Computed values

compound; space group; system; functional; activation energy for lithium migration by the vacancy mechanism along the most favourable path, calculated with HSE06 [eV]
hexagonal LiSrP; P6_3/mmc; ion: Li, by: vacancy, directions: 1; a search for hops corrected in HSE06 (with a learned potential, which alone relaxed some or all structures); 1.91